Calculated properties

Task: estimate the RPA@r²SCAN result for orthorhombic ordered W₀.₅Mo₀.₅C [Pmm2].
Answer: formation energy -0.19 eV/atom

Task: estimate the SevenNet-0 (machine-learned potential) result for orthorhombic TiV₂Sn [Ama2].
Answer: formation energy -0.18 eV/atom

Task: estimate the DFT (PBEsol) result for cubic double perovskite Sr₂MnTeO₆ (remark: not the ground state).
Answer: formation energy -2.07 eV/atom

Task: estimate the PET-OMat-S (machine-learned potential) result for orthorhombic AlB₄N₅ [Imm2].
Answer: formation energy -1.11 eV/atom

Task: estimate the revTPSS result for triclinic Ti₈Al₂BiSb [P1̄] (remark: doubtful: it includes the strain energy of another functional's geometry).
Answer: formation energy -0.33 eV/atom

Task: estimate the LAK result for YTl2BiSe4 [P2/m].
Answer: formation energy -1.04 eV/atom

Q: What does optB88-vdW give for TaNb2Hg6In3 [Cmmm] (remark: doubtful: it includes the strain energy of another functional's geometry)?
A: The formation energy is 0.28 eV/atom.

Task: estimate the r²SCAN+D3(BJ) result for orthorhombic SbPO₄ (antimony orthophosphate) [Cmcm].
Answer: formation energy -1.99 eV/atom

Q: What does WC give for orthorhombic MgPb₂Sn₂S₅ [Imm2] (remark: doubtful: it includes the strain energy of another functional's geometry)?
A: The formation energy is -0.66 eV/atom.

Task: estimate the DFT (PBEsol) result for rhombohedral CaPdAlGe [R3m].
Answer: formation energy -0.64 eV/atom

Task: estimate the DFT (PBEsol) result for rhombohedral Zr₃VC₂N₂ [R3̄m] (remark: not the ground state; doubtful).
Answer: formation energy -1.18 eV/atom

Q: What does N12 give for trigonal Ti₆In₂O [P3̄m1]?
A: The formation energy is -0.77 eV/atom.

Q: What does PET-OMAD-S (machine-learned potential) give for cubic CaLaPb₆ [Fm3̄m]?
A: The formation energy is -0.37 eV/atom.

Task: estimate the DFT-LDA result for trigonal NaScTe₂ [P3̄m1] (remark: doubtful: it includes the strain energy of another functional's geometry).
Answer: formation energy -1.19 eV/atom

Task: estimate the DFT (r2SCAN) result for cubic In₂AuAg [Fm3̄m].
Answer: formation energy -0.03 eV/atom

Task: estimate the hybrid DFT (HSE06) result for tetragonal Fr₂NbSeCl₅ [I4mm].
Answer: formation energy -1.66 eV/atom

Q: What does hybrid DFT (HSE06) give for orthorhombic Mo₃TiC₄ [Cmmm]?
A: The formation energy is -0.18 eV/atom.

Task: estimate the DFT (r2SCAN) result for tetragonal SrSnP [P4/nmm].
Answer: formation energy -0.88 eV/atom

Q: What does MS-PBEl give for tetragonal Li₂BaSbP [I4mm]?
A: The formation energy is -0.83 eV/atom.

Q: What does LAK give for In5Sb3S3 [Pmm2] (remark: doubtful: it includes the strain energy of another functional's geometry)?
A: The formation energy is -0.49 eV/atom.

Q: What does DFT-LDA give for monoclinic Zr₃S₄Se₂ [Cm]?
A: The formation energy is -1.64 eV/atom.

Q: What does r²SCAN+SOC give for trigonal Cd₂SnS₂Te [P3m1]?
A: The formation energy is -0.50 eV/atom.

Q: What does r²SCAN+D3(BJ)-ATM give for rhombohedral In₆GaPAs₆ [R3m]?
A: The formation energy is -0.36 eV/atom.

Q: What does DFT-LDA give for cubic ordered YGa₀.₅Al₀.₅ [Fm3̄m]?
A: The formation energy is -0.54 eV/atom.